Computed values

rev-vdW-DF2 gives Ni3 cluster adsorbed on Si(111) with 1 ML H (H to top Si atom ratio of 1:1) (lowest-energy structure found, surface reactions included) (remark: the same calculation in r2SCAN+rVV10 missed its lab check; an atom lies within the surface; includes the cost of raising sunken adatoms to the surface; it reacts with the surface, and a lower structure may well be missing) an island binding energy per atom with respect to well-separated adatoms (> 0 if bound) of 0.13 eV.
r²SCAN gives an O atom (bonded to 3 In and 1 Ga; 2.98 Å from the defect) at an O vacancy (charge +2; the missing O was bonded to 3 In and 1 Ga; nearest metals In at 2.3 Å, In at 2.4 Å, Ga at 2.4 Å, In at 2.5 Å and Ga at 3.7 Å) in amorphous In-Ga-Zn-O (In:Ga:Zn = 3:2:1) (remark: such values missed their lab check; a learned potential made the glass) a C_Q(¹⁷O) of -1.84 MHz and an EFG asymmetry parameter η of 0.42.
one-shot HSE06 on r2SCAN+rVV10 orbitals and geometries predicts that a freestanding HfO2 membrane with (001) faces and 6 cation layers, derived from the polar oIII polymorph (Pca2_1) (polar axis c, 1×2 cell, with 2 × (OH⁻ added on the positive face and H⁺ added on the negative face), doped with 2 N for O and 1 O vacancy per 52 Å² cell, dopants in the outermost cation layer at the polarization's negative face) (remark: not checked against measurements) has a nitrogen incorporation energy with uptake of NH3 and release of H2O of 1.768 eV per N.
LAK on r2SCAN geometries predicts that a Ga atom (bonded to 5 O; to 6 O without the defect; 3.84 Å from the defect) at an O vacancy (charge +2; the missing O was bonded to 4 Ga; nearest metals Ga at 2.1 Å, Ga at 2.1 Å, Ga at 2.3 Å, Ga at 2.4 Å and Ga at 3.1 Å) in am-Ga2O3 (remark: such values missed their lab check; a learned potential made the glass) has a nuclear quadrupole coupling constant C_Q of ⁷¹Ga of -14.3 MHz.
ωB97M-V//r2SCAN+rVV10 predicts that the reaction Zr(DME)* + 4 F* → ZrF4(DME)(g) (DME = 1,2-dimethoxyethane) at the added Zr atom (originally bonded to 6 F) on β-ZrF4(100) + 1 ZrF4 unit (simulation cell with a 1.54 nm² cross-section parallel to the surface) (remark: not checked against measurements) has an energy to desorb the etch product of 2.99 eV.
r²SCAN predicts that Sb replacing Hf (Sb(Hf)) in HfC (#225) (rich limits from the elemental reference phases or the onset of spontaneous vacancy formation, neglecting secondary compound phases) (remark: not checked against measurements) has a solution energy of Sb under Hf-rich conditions, relative to bulk Sb of 6.07 eV and a solution energy of Sb under C-rich conditions, relative to bulk Sb of 4.63 eV.
RPBE on r2SCAN geometries gives Zn dissolved in VN (#187) (rich limits from the elemental reference phases or the onset of spontaneous vacancy formation, neglecting secondary compound phases) (remark: not checked against measurements; a structure wasn't relaxed in its final electronic state) a V-rich equilibrium activation enthalpy of interstitial diffusion, with its most stable site as the zero of energy of 7.20 eV and a N-rich equilibrium activation enthalpy of interstitial diffusion, with its most stable site as the zero of energy of 9.15 eV.
binary-encounter-Bethe (BEB) theory on G0W0 levels//ωB97X-D3(BJ) gives gaseous MoO2F (name: fluorodioxomolybdenum) (remark: not checked against measurements) an electron-impact ionisation rate coefficient for Maxwellian electrons at kT = 2 eV of 1e-16 m³/s, an electron-impact ionisation rate coefficient for Maxwellian electrons at kT = 3 eV of 1e-15 m³/s, an electron-impact ionisation rate coefficient for Maxwellian electrons at kT = 5 eV of 7.9e-15 m³/s and an electron-impact ionisation rate coefficient for Maxwellian electrons at kT = 10 eV of 4.8e-14 m³/s.
HISS gives H interstitial defect in the vicinity of the monoclinic ZrO2(001)/a-SiO2 interface (6.8 Å into amorphous SiO2 from interface 2, bonded to 1 O at charge +1 and to 1 Si at charge -1, E_F at the VBM of monoclinic ZrO2, H2 molecule reference) (remark: one site in one model; not checked against measurements) an E_form(q = 0) of 2.33 eV and an E_form(q = -1) of 6.79 eV.
r²SCAN gives an O atom (bonded to 1 In and 2 Ga; to 2 In and 2 Ga without the defect; 3.17 Å from the defect) at interstitial H (charge -1; as H on metal; nearest metals In at 1.8 Å, Zn at 2.0 Å, In at 2.6 Å, Ga at 3.0 Å and Ga at 3.2 Å) in amorphous In-Ga-Zn-O (In:Ga:Zn = 4:1:1) (remark: not checked against measurements; a learned potential made the glass; usually not the lowest form at this charge; without the cell's charged background, about 0.2 eV higher per unit of positive charge; with the core hole its sign may differ) a ΔE_B(O 1s, initial state) with respect to the pristine-film O average of 0.62 eV and an initial-state ΔBE(O 1s) vs. the same atom without the defect of 0.05 eV.
PBEsol ΔSCF on r2SCAN+rVV10 geometries gives a surface Ti atom (bonded to 8 Si, and to Cl of the adsorbate; level with the adsorbate-free surface's top heavy atom; one of 3 alike) beside reacted SiMeCl3 (split into CH3Cl2Si (on Si and Ti) and Cl (on Ti)) on bare C54-TiSi2(001) (coverage 0.64 per nm²) (remark: its lab check passed, but had no case like this; the thin slab distorts; the surface is metastable, as it has a lower form; other products may be lower) a Ti 2p3/2 BE shift from the substrate signal of 0.54 eV.
PBEsol on HSE06 geometries predicts that the F-Zr pair (F(O)–Zr(Al)) in α-Al2O3 (#167) (charge +1, spin 1/2, about C1 symmetry, nucleus: Zr with 5 O at 1.99 to 2.16 Å and 1 F at 2.12 Å, part of the defect and with the most spin) (remark: hardly checked against measurements for such a metal; much of the isotropic part may be the PAW potential's error; the isotropic part is numerically unsure by about 3 MHz; the orbital term is left out, and may be large; the isotropic part lacks core polarization) has an a_iso(⁹¹Zr) of 101 MHz.
a collision-limit estimate on r2SCAN-D4//PBE0-D3(BJ) gives the gas-phase reaction AlMeF2 → AlMeF + F (remark: not checked against measurements) a log10 of an upper bound on the high-pressure rate constant in s⁻¹ at 200 °C of -54.2, a log10 of an upper bound on the high-pressure rate constant in s⁻¹ at 300 °C of -41.8 and a log10 of an upper bound on the high-pressure rate constant in s⁻¹ at 400 °C of -33.0.
r²SCAN predicts that vacancy-assisted Ag migration in ScAl (#221) (at a Sc lattice site with a paired Sc vacancy, rich limits bounded by the pure elements or by spontaneously forming vacancies, no competing compounds included) (remark: this method missed its lab check; the whole cell distorts, so it may depend on the cell's size; an upper bound; diffusion in real samples may be far faster) has an E_a for diffusion, equilibrium c_v, Sc-rich of 2.78 eV and an E_a for diffusion, equilibrium c_v, Al-rich of 1.79 eV.
HSE06 gives interstitial H near the interface of orthorhombic HfO2(100) on amorphous Al2O3 (0.2 Å into the amorphous Al2O3 from interface 1, bonded to 1 O at charge +1, bonded to 2 Al at charge -1) (remark: one site in one model; a metastable level; the H stays a proton, with its electrons on the stack's own atoms; this method missed its lab check) an optical (0 → +1) transition level above the o-HfO2 VBM of 3.98 eV, a Franck-Condon relaxation energy in charge state +1 after the vertical transition from 0 of 1.44 eV and a configuration coordinate displacement ΔQ for the +1/0 transition of 4.2 amu^½ Å.
r2SCAN-D4//ωB97X-D3(BJ) predicts that the homogeneous gas reaction in which AlF3 and SiH(CH3)3 swap ligands to yield AlHF2 and SiF(CH3)3 (remark: not checked against measurements) has a H(products) − H(reactants) at 298 K of 11.8 kJ mol⁻¹.
ωB97M-V//r2SCAN+rVV10 predicts that the ligand transfer F* + AlCl3 → Cl* + AlFCl2, which hands Cl to a top Ga atom (originally bonded to 5 F) on GaF3(01-12) at its fivefold site (2.01 nm² cell) (remark: not checked against measurements) has a ΔE_min of the bound states found relative to the separated reactants of -3.08 eV.
harmonic transition-state theory on RPBE//rev-vdW-DF2 predicts that the reaction Al(N(CH3)2)(acac)* → Al(acac)* + N(CH3)2* on Al-terminated Ni2Al3(10-11) (acac: acetylacetonate) has a log10 of the forward rate constant in s⁻¹ at 200 °C of 5.5, a log10 of the forward rate constant in s⁻¹ at 300 °C of 6.9, a log10 of the forward rate constant in s⁻¹ at 400 °C of 7.9 and a log10 of the reverse rate coefficient in s⁻¹ per surface site at 300 °C, for unit coverages of the reacting species of 6.2.
r2SCAN ΔSCF on HSE06 geometries gives a Si atom (bonded to 1 H at 1.42 Å and 3 O at 1.61 to 1.66 Å; bonded to the added H; 1.1 Å into the amorphous SiO2 from the interface) at an O vacancy with added 2 H (charge 0; 0.3 Å into the amorphous SiO2 from the interface) in a stack of orthorhombic Hf0.5Zr0.5O2(100) slab supported on non-crystalline SiO2 (remark: atoms' shifts narrowly missed their lab check; one small model of the interface; the alloy is an ordered stand-in; atoms move off their sites; the frozen core made Si's shifts 12% too large in test molecules) a ΔE_B(Si 2p) relative to the same atom in the defect-free system of -0.45 eV.
optB86b-vdW predicts that a parallel bilayer of GaS in AbbA AbbA stacking (1 GPa out-of-plane compression, bottom-to-top site notation, anions capitalized) (remark: not checked against measurements) has a ΔE (ΔH) relative to AbbA BccB stacking of 106.51 meV per unit cell and an interlayer gap Δz between the interfacial atomic planes of 3.549 Å.
RPBE gives a single S atom adsorbed on Ir(100) (remark: not checked against measurements) an adatom adsorption energy, E_ads = E(slab+atom) − E(slab) − E(atom) of -5.390 eV.
ωB97M-V//r2SCAN+rVV10 gives the reaction NH3(g) + CH3* → NH2* + CH4(g) (exchange with a surface group; the molecule's H atom bonds to the surface group's C atom, and the rest of the molecule stays on the surface) at a surface B atom next to N on otherwise adsorbate-free GaN(10-10) surface (neighbouring N site occupied by H, cell area 1.32 nm²) (remark: not checked against measurements) an E_ads before reaction (negative = bound) of -1.65 eV, a reaction energy from separated reactants to separated products of -0.73 eV, a reaction energy from separated reactants to adsorbed products, before desorption of -1.05 eV and a desorption energy of the gas-phase product of 0.32 eV.
r2SCAN+rVV10//rev-vdW-DF2 predicts that SiF3N(CH3)2* → SiF2N(CH3)2* + F* on the Ni/Si-terminated NiSi(010) surface (lattice parameters b < a < c) (remark: the same calculation in rev-vdW-DF2 missed its lab check) has an activation energy from the adsorbed reactant of 0.38 eV and a transition-state energy relative to the gas-phase reactant of -0.41 eV.
r²SCAN predicts that I interstitial migration in RhSi (#62) (kick-out ground state (I substituting for Si, the Si ejected), highest-energy transition state for diffusion along [010], 5 Rh and 4 Si neighbours of I, both Rh and Si atoms pushed off their sites) has a net Bader charge of iodine of 0.08 e and an iodine atomic volume V from Bader partitioning of 19.6 Å3.
DD-r2SCAN gives Pb replacing Mg (Pb(Mg)) in B1 MgO (spin magnetic moments of 1 and 0 μB in charge states +1 and 0, respectively) a configuration coordinate displacement ΔQ for the +1/0 transition of 1.08 amu^½ Å and a ΔR_max between charge states +1 and 0 of 0.09 Å.
ωB97M-V/SMD//B3LYP-D4 predicts that the transition state in the aqueous cleavage of the Ge-H bond of GeH2(GeH3)-H (a cluster model of germanium) by HF with H3O⁺ (3 further explicit waters, etchant at 1 mol/L, its parts already together, direct path with no adduct; at this point: Ge-F forms, Ge-H breaks and 3 H transfers) has a Wiberg bond order (WBO) of the germanium–hydrogen bond to the leaving group of 0.43, an intrinsic atomic orbital partial charge on the central germanium atom of 0.51 e, an IAO charge on the leaving H of -0.17 e and a Wiberg index for the partially formed Ge-F bond of 0.24.
r²SCAN gives the recoil ejection of Ti from the surface of clean TiN(100) after replacing N with 2 O at 5.6 nm⁻² (kick along the outward normal to the Ti atom, which has 1 Ti-N and 4 Ti-O bonds to the surface and is outermost, 0.71 nm² cell at 0 K) a Ti–N distance (bond to the surface, before recoil) of 1.98 Å, a mean length of its Ti-O bonds to the surface before the kick of 1.93 Å, an initial Bader charge of the Ti recoil atom of 2.13 e, an average net atomic charge (Bader) per N atom bonded to it before the recoil is applied of -1.65 e and an average net atomic charge (Bader) per O atom bonded to it before the recoil is applied of -1.04 e.
LC-ωPBE-D3(BJ)/SMD//B3LYP-D4 gives H2O2-mediated cleavage of the Ge–N bond in aqueous solution (O–O bond preserved, oxidised germanium nitride surface modelled as a GeF3-NH2 cluster) (1 M etchant, 3 more waters treated explicitly, associative channel, distinct from the lowest-lying path found) (remark: this method missed its lab check; rough, as a constrained structure stands in for a saddle; a structure keeps a stray imaginary mode) a ΔG‡ at 25 °C (maximum rise in G from the reactants or any prior minimum) of 86.8 kJ mol⁻¹.
HISS predicts that N on O's site in amorphous Ga-Zn oxide (Ga:Zn = 5:1) (at an O site originally bonded to Ga at 1.84 Å, Ga at 1.88 Å, Ga at 1.90 Å) (remark: a learned potential made the glass; not checked against measurements, and a related check on crystals missed; one site in one model) has an O vacancy filling energy relative to ½N2 (q = 0 empty, q = -1 filled, E_F at the CBM, negative if exothermic) of -1.88 eV and an O vacancy filling energy relative to ½N2 (q = +2 empty, q = -1 filled, E_F at the CBM, negative if exothermic) of -4.40 eV.
HSE06 on r2SCAN geometries predicts that a Ga atom (bonded to 5 O at 1.87 to 1.99 Å) in non-crystalline In-Ga oxide of metal composition In:Ga = 1:5 (non-defective cell, melt-quench realization 4) (remark: such values missed their lab check; a learned potential made the glass) has a nuclear quadrupole coupling constant C_Q of ⁷¹Ga of 9.9 MHz.
r2SCAN+rVV10 on rev-vdW-DF2 geometries predicts that an ordered monolayer of the phosphonic acid C12H27O3P (R-PO(OH)2 → RPO3H* + H*, R = dodecyl, H* on a surface anion) on clean rutile GeO2(110) (surface density 3.74 molecules per nm², 2 in each cell) (remark: this kind of calculation missed its lab check; sensitive to the slab's thickness; such changes were mostly too negative) has a work function change upon coating (vacuum level shift, no band bending) of -2.10 eV.
HSE06 gives the Ga-Mg pair (Ga(In)–Mg(In)) in bixbyite In2O3 (#206) (charge 0, spin 1/2, on the In site with 6 O at a mean 2.18 Å and the In site with 6 O at a mean 2.19 Å, about C1 symmetry, nucleus: In with 6 O at 2.11 to 2.33 Å, 2.33 Å from the atom with the most spin) (remark: a lower, rearranged state exists; the isotropic part lacks core polarization) a smallest-magnitude principal component of the indium-115 hyperfine interaction of -48.9 MHz, an intermediate-magnitude principal value of the ¹¹⁵In hyperfine tensor of -50.1 MHz and a ¹¹⁵In HFC tensor principal value of greatest magnitude of -57.0 MHz.